Calculated properties

v2-sregTM predicts that Ti2AgAu (space group #25) (m/n superlattice, m = 1, n = 1) has a DOS within ~0.4 eV of EF of 0.890 states/eV per atom, a DOS spin polarization near EF of 18.00 % and a highest spin moment of any atom of 0.821 μ_B.
PET-OMAD-S (machine-learned potential) predicts that AgGa2S3Br (space group #8) has an average volume per atom of 23 Å3/atom.
GGA-PBEsol gives Mn2CoRhZn4 (space group #123) (m/n superlattice, m = 1, n = 1) a ΔHf of -0.1 eV/atom.
GGA-PBEsol gives Sc2ZnSe (space group Cmcm) a ΔHf of -1.0 eV/atom.